alpha-CF4, at 1 GPa; HSE06+D3; density 2.408 g/cm3; ⟨dNN⟩ 1.325 Å; shortest bond length from F to its first coordination sphere 1.324 Å; longest center-to-vertex distance in the F coordination polyhedron 1.325 Å
TaTi2Se6 in C2/m, #12, -1.2% biaxial strain in the (001) plane; r2SCAN+SOC; calculated band gap 0.00 eV